DFT results

At the r²SCAN with half a core hole level, an O atom (neighbours Zn at 1.85 Å (which has 3 O), Ga at 1.96 Å (5 O), Zn at 1.98 Å (4 O), Zn at 2.10 Å (4 O); 3.27 Å from the defect) at an O vacancy (charge 0; the missing O was bonded to 4 Zn; nearest metals Zn at 1.6 Å, Zn at 1.8 Å, Zn at 1.9 Å, Zn at 2.6 Å and Ga at 3.5 Å) in amorphous mixed oxide of indium, gallium and zinc in the atomic proportions 1:3:6 (smeared by 1 eV, energy axis anchored to the peak position measured for ZnO) (remark: not checked against measurements; a learned potential made the glass) shows an absolute height of the 1st of 3 peaks in the oxygen K-edge absorption spectrum of 0.86 Mb, a X-ray absorption cross-section σ at the 2nd of 3 O K-edge peaks of 1.00 Mb and a maximum cross-section of the 3rd of 3 peaks in the O K-edge absorption spectrum of 0.71 Mb.

At the r²SCAN with a full core hole level, an O atom (of a hydroxyl; neighbours In at 2.20 Å (which has 6 O), In at 2.24 Å (5 O), In at 2.26 Å (5 O); H at 0.980 Å; 0.98 Å from the defect) at interstitial H (charge +1; as a hydroxyl; nearest metals Zn at 2.5 Å, Ga at 2.6 Å, In at 2.6 Å, In at 2.7 Å and In at 2.7 Å) in amorphous In-Ga-Zn oxide (In:Ga:Zn = 2:3:1) (1 eV broadening, energy scale calibrated to ZnO's measured peak) (remark: not checked against measurements; a learned potential made the glass) shows an absolute height of the 1st of 2 peaks in the oxygen K-edge absorption spectrum of 1.04 Mb and a X-ray absorption cross-section σ at the 2nd of 2 O K-edge peaks of 1.38 Mb.

At the LAK with a full core hole on r²SCAN geometries level, an O atom (of a hydroxyl; neighbours Zn at 1.95 Å (which has 4 O), Zn at 1.95 Å (4 O), Zn at 2.35 Å (4 O); H at 0.970 Å; 0.97 Å from the defect) at interstitial H (charge +1; as a hydroxyl; nearest metals Zn at 2.3 Å, Zn at 2.4 Å, Zn at 2.5 Å, Zn at 2.8 Å and Zn at 3.2 Å) in amorphous Ga-Zn-O with Ga:Zn = 1:1 (smeared by 1 eV, energy axis anchored to the peak position measured for ZnO) (remark: not checked against measurements; a learned potential made the glass) shows an absolute height of the 1st of 2 peaks in the oxygen K-edge absorption spectrum of 1.41 Mb and a X-ray absorption cross-section σ at the 2nd of 2 O K-edge peaks of 0.48 Mb.

According to LAK with a full core hole on r²SCAN geometries, an O atom (neighbours Ga at 1.81 Å (which has 3 O), Ga at 1.85 Å (4 O), Zn at 1.92 Å (3 O); 2.54 Å from the defect) at an O vacancy (charge 0; the missing O was bonded to 3 Ga and 1 Zn; nearest metals Ga at 1.6 Å, Ga at 1.7 Å, Ga at 2.1 Å, Zn at 2.4 Å and Ga at 3.1 Å) in amorphous Ga-Zn-O with Ga:Zn = 1:2 (smeared by 1 eV, energy axis anchored to the peak position measured for ZnO) (remark: not checked against measurements; a learned potential made the glass) has an absolute height of the 1st of 5 peaks in the oxygen K-edge absorption spectrum of 1.03 Mb, a X-ray absorption cross-section σ at the 2nd of 5 O K-edge peaks of 1.03 Mb, a maximum cross-section of the 3rd of 5 peaks in the O K-edge absorption spectrum of 0.64 Mb, a maximum cross-section of the 4th of 5 peaks in the O K-edge absorption spectrum of 0.44 Mb and a maximum cross-section of the 5th of 5 peaks in the O K-edge absorption spectrum of 0.46 Mb.

According to r²SCAN with half a core hole, an O atom (neighbours Ga at 1.87 Å (which has 4 O), Zn at 1.91 Å (3 O), Zn at 2.07 Å (4 O), Zn at 2.10 Å (4 O); 2.84 Å from the defect) at an O vacancy (charge +2; the missing O was bonded to 4 Zn; nearest metals Zn at 1.9 Å, Zn at 2.4 Å, Zn at 2.7 Å, Zn at 2.8 Å and Ga at 3.1 Å) in amorphous Ga-Zn oxide (Ga:Zn = 1:5) (1 eV broadening, energy scale calibrated to ZnO's measured peak) (remark: not checked against measurements; a learned potential made the glass; includes a lasting rearrangement of the glass) has a peak photoabsorption cross section in the single-peaked O K-edge spectrum of 1.43 Mb.

According to LAK with a full core hole on r²SCAN geometries, an O atom (of a hydroxyl; neighbours Zn at 2.03 Å (which has 4 O), In at 2.22 Å (6 O), In at 2.41 Å (5 O); H at 0.980 Å; 0.98 Å from the defect) at interstitial H (charge +1; as a hydroxyl; nearest metals In at 2.4 Å, Zn at 2.4 Å, In at 2.7 Å, Zn at 2.7 Å and In at 2.7 Å) in amorphous In-Zn-O with In:Zn = 1:1 (smeared by 1 eV, energy axis anchored to the peak position measured for ZnO) (remark: not checked against measurements; a learned potential made the glass) has an absolute height of the 1st of 2 peaks in the oxygen K-edge absorption spectrum of 1.21 Mb and a X-ray absorption cross-section σ at the 2nd of 2 O K-edge peaks of 0.86 Mb.

At the r²SCAN with half a core hole level, an O atom (of a hydroxyl; neighbours In at 2.18 Å (which has 6 O), In at 2.21 Å (6 O), In at 2.44 Å (6 O); H at 0.994 Å; 0.99 Å from the defect) at interstitial H (charge +1; as a hydroxyl; nearest metals Zn at 2.2 Å, In at 2.4 Å, In at 2.6 Å, Ga at 2.6 Å and In at 2.9 Å) in amorphous mixed oxide of indium, gallium and zinc in the atomic proportions 3:1:1 (smeared by 1 eV, energy axis anchored to the peak position measured for ZnO) (remark: not checked against measurements; a learned potential made the glass) shows an absolute height of the 1st of 3 peaks in the oxygen K-edge absorption spectrum of 0.80 Mb, a X-ray absorption cross-section σ at the 2nd of 3 O K-edge peaks of 1.41 Mb and a maximum cross-section of the 3rd of 3 peaks in the O K-edge absorption spectrum of 0.51 Mb.

At the r²SCAN with a full core hole level, an O atom (of a hydroxyl; neighbours Zn at 2.06 Å (which has 4 O), In at 2.16 Å (5 O), In at 2.30 Å (6 O); H at 1.019 Å; 1.02 Å from the defect) at interstitial H (charge +1; as a hydroxyl; nearest metals Zn at 2.3 Å, Zn at 2.4 Å, In at 2.6 Å, In at 2.8 Å and In at 2.9 Å) in amorphous In-Zn-O with In:Zn = 1:3 (smeared by 1 eV, energy axis anchored to the peak position measured for ZnO) (remark: not checked against measurements; a learned potential made the glass) shows an absolute height of the 1st of 2 peaks in the oxygen K-edge absorption spectrum of 0.83 Mb and a X-ray absorption cross-section σ at the 2nd of 2 O K-edge peaks of 1.49 Mb.

At the LAK with a full core hole on r²SCAN geometries level, an O atom (of a hydroxyl; neighbours Zn at 2.03 Å (which has 4 O), Zn at 2.11 Å (5 O), In at 2.18 Å (6 O); H at 0.983 Å; 0.98 Å from the defect) at interstitial H (charge +1; as a hydroxyl; nearest metals In at 2.5 Å, Zn at 2.5 Å, Zn at 2.5 Å, Ga at 2.9 Å and In at 3.2 Å) in amorphous mixed oxide of indium, gallium and zinc in the atomic proportions 1:1:2 (smeared by 1 eV, energy axis anchored to the peak position measured for ZnO) (remark: not checked against measurements; a learned potential made the glass) shows a peak photoabsorption cross section in the single-peaked O K-edge spectrum of 1.50 Mb.

According to r²SCAN with a full core hole, an O atom (neighbours Ga at 1.82 Å (which has 4 O), Ga at 1.84 Å (4 O), In at 2.24 Å (6 O); 1.98 Å from the defect) at an O vacancy (charge +2; the missing O was bonded to 1 In and 2 Ga; nearest metals Ga at 2.2 Å, Ga at 2.3 Å, In at 2.5 Å, Ga at 2.8 Å and Ga at 3.6 Å) in amorphous In-Ga oxide (In:Ga = 1:1) (1 eV broadening, energy scale calibrated to ZnO's measured peak) (remark: not checked against measurements; a learned potential made the glass) has an absolute height of the 1st of 2 peaks in the oxygen K-edge absorption spectrum of 1.54 Mb and a X-ray absorption cross-section σ at the 2nd of 2 O K-edge peaks of 0.66 Mb.

According to r²SCAN with half a core hole, an O atom (neighbours Ga at 1.89 Å (which has 4 O), Ga at 1.91 Å (4 O), Zn at 1.95 Å (4 O); 2.12 Å from the defect) at an O vacancy (charge +2; the missing O was bonded to 2 In and 1 Ga; nearest metals Ga at 2.0 Å, In at 2.4 Å, Zn at 2.8 Å, Ga at 2.8 Å and In at 2.8 Å) in low-density amorphous structure of InGaZnO$_4$ at 4.75 grams per cubic centimetre (smeared by 1 eV, energy axis anchored to the peak position measured for ZnO) (remark: not checked against measurements; a learned potential made the glass; includes a lasting rearrangement of the glass) has an absolute height of the 1st of 3 peaks in the oxygen K-edge absorption spectrum of 1.16 Mb, a X-ray absorption cross-section σ at the 2nd of 3 O K-edge peaks of 1.14 Mb and a maximum cross-section of the 3rd of 3 peaks in the O K-edge absorption spectrum of 0.60 Mb.

According to r²SCAN with half a core hole, an O atom (of a hydroxyl; neighbours In at 2.29 Å (which has 6 O), In at 2.40 Å (6 O), In at 2.44 Å (6 O); H at 0.981 Å; 0.98 Å from the defect) at interstitial H (charge +1; as a hydroxyl; nearest metals In at 2.5 Å, In at 2.7 Å, In at 2.9 Å, In at 3.2 Å and In at 3.3 Å) in amorphous In-Ga-O with In:Ga = 3:1 (smeared by 1 eV, energy axis anchored to the peak position measured for ZnO) (remark: not checked against measurements; a learned potential made the glass) has an absolute height of the 1st of 2 peaks in the oxygen K-edge absorption spectrum of 0.80 Mb and a X-ray absorption cross-section σ at the 2nd of 2 O K-edge peaks of 1.68 Mb.

At the r²SCAN with a full core hole level, an O atom (neighbours Ga at 1.84 Å (which has 4 O), In at 2.11 Å (5 O), In at 2.22 Å (5 O)) in amorphous mixed oxide of indium, gallium and zinc in the atomic proportions 2:2:1 (quenched sample no. 6, free of defects, convolved with a 1 eV broadening function, energies calibrated on the observed peak of ZnO) (remark: not checked against measurements; a learned potential made the glass) shows an absolute height of the 1st of 3 peaks in the oxygen K-edge absorption spectrum of 1.16 Mb, a X-ray absorption cross-section σ at the 2nd of 3 O K-edge peaks of 0.92 Mb and a maximum cross-section of the 3rd of 3 peaks in the O K-edge absorption spectrum of 0.40 Mb.

At the r²SCAN with a full core hole level, an O atom (neighbours In at 2.16 Å (which has 5 O), In at 2.16 Å (5 O), In at 2.26 Å (5 O), In at 2.27 Å (6 O); 2.71 Å from the defect) at an O vacancy (charge +2; the missing O was bonded to 3 In; nearest metals In at 2.1 Å, In at 2.3 Å, In at 2.4 Å, In at 3.0 Å and In at 3.2 Å) in amorphous mixed oxide of indium, gallium and zinc in the atomic proportions 5:1:6 (smeared by 1 eV, energy axis anchored to the peak position measured for ZnO) (remark: not checked against measurements; a learned potential made the glass) shows an absolute height of the 1st of 2 peaks in the oxygen K-edge absorption spectrum of 0.84 Mb and a X-ray absorption cross-section σ at the 2nd of 2 O K-edge peaks of 1.06 Mb.

At the LAK with a full core hole on r²SCAN geometries level, an O atom (neighbours In at 2.06 Å (which has 6 O), In at 2.10 Å (5 O), In at 2.15 Å (6 O)) in amorphous In-Zn-O with In:Zn = 2:1 (quenched sample no. 1, free of defects, convolved with a 1 eV broadening function, energies calibrated on the observed peak of ZnO) (remark: not checked against measurements; a learned potential made the glass) shows an absolute height of the 1st of 3 peaks in the oxygen K-edge absorption spectrum of 0.96 Mb, a X-ray absorption cross-section σ at the 2nd of 3 O K-edge peaks of 0.63 Mb and a maximum cross-section of the 3rd of 3 peaks in the O K-edge absorption spectrum of 0.62 Mb.

At the r²SCAN with a full core hole level, the mean spectrum of 8 random O atoms in amorphous mixed oxide of indium, gallium and zinc in the atomic proportions 1:2:1 (quenched sample no. 8, free of defects, convolved with a 1 eV broadening function, energies calibrated on the observed peak of ZnO) (remark: not checked against measurements; a learned potential made the glass) shows a peak photoabsorption cross section in the single-peaked O K-edge spectrum of 1.04 Mb.

At the LAK with a full core hole on r²SCAN geometries level, an O atom (neighbours Ga at 1.79 Å (which has 4 O), Ga at 1.86 Å (5 O), Ga at 1.95 Å (5 O)) in am-Ga$_2$O$_3$ (quenched sample no. 8, free of defects, convolved with a 1 eV broadening function, energies calibrated on the observed peak of ZnO) (remark: not checked against measurements; a learned potential made the glass) shows an absolute height of the 1st of 3 peaks in the oxygen K-edge absorption spectrum of 0.93 Mb, a X-ray absorption cross-section σ at the 2nd of 3 O K-edge peaks of 1.14 Mb and a maximum cross-section of the 3rd of 3 peaks in the O K-edge absorption spectrum of 0.59 Mb.

According to r²SCAN with a full core hole, an O atom (neighbours Ga at 1.88 Å (which has 5 O), Zn at 1.95 Å (4 O), Zn at 2.00 Å (4 O), In at 2.42 Å (6 O)) in amorphous mixed oxide of indium, gallium and zinc in the atomic proportions 1:4:1 (quenched sample no. 3, free of defects, convolved with a 1 eV broadening function, energies calibrated on the observed peak of ZnO) (remark: not checked against measurements; a learned potential made the glass) has an absolute height of the 1st of 3 peaks in the oxygen K-edge absorption spectrum of 1.06 Mb, a X-ray absorption cross-section σ at the 2nd of 3 O K-edge peaks of 0.55 Mb and a maximum cross-section of the 3rd of 3 peaks in the O K-edge absorption spectrum of 0.57 Mb.

At the LAK with a full core hole on r²SCAN geometries level, an O atom (neighbours Zn at 2.08 Å (which has 4 O), In at 2.17 Å (6 O), In at 2.18 Å (6 O), In at 2.29 Å (5 O)) in amorphous mixed oxide of indium, gallium and zinc in the atomic proportions 5:1:3 (quenched sample no. 5, free of defects, convolved with a 1 eV broadening function, energies calibrated on the observed peak of ZnO) (remark: not checked against measurements; a learned potential made the glass) shows an absolute height of the 1st of 4 peaks in the oxygen K-edge absorption spectrum of 1.05 Mb, a X-ray absorption cross-section σ at the 2nd of 4 O K-edge peaks of 0.76 Mb, a maximum cross-section of the 3rd of 4 peaks in the O K-edge absorption spectrum of 0.52 Mb and a maximum cross-section of the 4th of 4 peaks in the O K-edge absorption spectrum of 0.43 Mb.

According to r²SCAN with a full core hole, an O atom (neighbours Ga at 1.81 Å (which has 4 O), Zn at 1.94 Å (3 O), In at 2.09 Å (5 O); 2.86 Å from the defect) at an O vacancy (charge 0; the missing O was bonded to 1 Ga and 3 Zn; nearest metals Zn at 1.6 Å, Ga at 1.7 Å, Zn at 2.3 Å, Zn at 2.5 Å and In at 3.2 Å) in amorphous mixed oxide of indium, gallium and zinc in the atomic proportions 3:2:1 (smeared by 1 eV, energy axis anchored to the peak position measured for ZnO) (remark: not checked against measurements; a learned potential made the glass) has an absolute height of the 1st of 3 peaks in the oxygen K-edge absorption spectrum of 1.06 Mb, a X-ray absorption cross-section σ at the 2nd of 3 O K-edge peaks of 0.87 Mb and a maximum cross-section of the 3rd of 3 peaks in the O K-edge absorption spectrum of 0.44 Mb.

According to r²SCAN with half a core hole, an O atom (neighbours Ga at 1.81 Å (which has 4 O), Zn at 2.00 Å (4 O), In at 2.11 Å (5 O)) in amorphous mixed oxide of indium, gallium and zinc in the atomic proportions 2:1:2 (quenched sample no. 6, free of defects, convolved with a 1 eV broadening function, energies calibrated on the observed peak of ZnO) (remark: not checked against measurements; a learned potential made the glass) has an absolute height of the 1st of 3 peaks in the oxygen K-edge absorption spectrum of 0.92 Mb, a X-ray absorption cross-section σ at the 2nd of 3 O K-edge peaks of 1.52 Mb and a maximum cross-section of the 3rd of 3 peaks in the O K-edge absorption spectrum of 0.41 Mb.

According to r²SCAN with a full core hole, an O atom (neighbours Zn at 2.00 Å (which has 3 O), Zn at 2.02 Å (4 O), In at 2.11 Å (4 O), In at 2.31 Å (6 O); 2.66 Å from the defect) at an O vacancy (charge 0; the missing O was bonded to 2 In and 2 Zn; nearest metals In at 1.8 Å, Zn at 1.8 Å, Zn at 2.5 Å, In at 2.7 Å and Zn at 3.1 Å) in amorphous In-Zn-O with In:Zn = 1:2 (smeared by 1 eV, energy axis anchored to the peak position measured for ZnO) (remark: not checked against measurements; a learned potential made the glass) has an absolute height of the 1st of 2 peaks in the oxygen K-edge absorption spectrum of 1.05 Mb and a X-ray absorption cross-section σ at the 2nd of 2 O K-edge peaks of 0.43 Mb.

According to r²SCAN with half a core hole, an O atom (neighbours Zn at 1.98 Å (which has 4 O), Zn at 2.00 Å (4 O), In at 2.08 Å (5 O), In at 2.29 Å (6 O)) in amorphous In-Zn-O with In:Zn = 1:5 (quenched sample no. 5, free of defects, convolved with a 1 eV broadening function, energies calibrated on the observed peak of ZnO) (remark: not checked against measurements; a learned potential made the glass) has an absolute height of the 1st of 2 peaks in the oxygen K-edge absorption spectrum of 0.85 Mb and a X-ray absorption cross-section σ at the 2nd of 2 O K-edge peaks of 1.26 Mb.

At the LAK with a full core hole on r²SCAN geometries level, an O atom (of a hydroxyl; neighbours In at 2.20 Å (which has 5 O), Zn at 2.26 Å (5 O), In at 2.40 Å (6 O); H at 1.005 Å; 1.0 Å from the defect) at interstitial H (charge +1; as a hydroxyl; nearest metals In at 2.5 Å, In at 2.6 Å, Ga at 2.6 Å, Zn at 2.7 Å and In at 2.7 Å) in amorphous In-Ga-Zn oxide (In:Ga:Zn = 2:1:3) (1 eV broadening, energy scale calibrated to ZnO's measured peak) (remark: not checked against measurements; a learned potential made the glass) shows an absolute height of the 1st of 2 peaks in the oxygen K-edge absorption spectrum of 0.78 Mb and a X-ray absorption cross-section σ at the 2nd of 2 O K-edge peaks of 1.49 Mb.